Calculated properties

formula & symmetry & method & result & experiment \\
\hline
tetragonal Mg4 N1 O4 Sc1 & #87 & DFT-r2SCAN & density ρ 3.69 g/cm3; energy relative to competing phases 77 meV per atom; cohesive energy (E$_{coh}$) 5.44 eV per atom & - \\
Mo4C2H & Fd-3m & DFT-r2SCAN & density ρ 8.82 g/cm3; energy relative to competing phases 79 meV per atom; cohesive energy (E$_{coh}$) 5.79 eV per atom; DOS at E$_F$ 0.44 per eV per atom & - \\
orthorhombic Ba2 In1 Sb1 Se5 & #36 & r2SCAN+rVV10 & density ρ 5.59 g/cm3; energy relative to competing phases -11 meV per atom; cohesive energy (E$_{coh}$) 4.00 eV per atom & Ba2 In1 Sb1 Se5 (orthorhombic): density = 5.65 g/cm³ (153 K, calculated from X-ray cell) \\
trigonal H6 Mg1 Sr2 & #164 & DFT-r2SCAN & density ρ 3.15 g/cm3; energy relative to competing phases 5 meV per atom; cohesive energy (E$_{coh}$) 2.69 eV per atom & - \\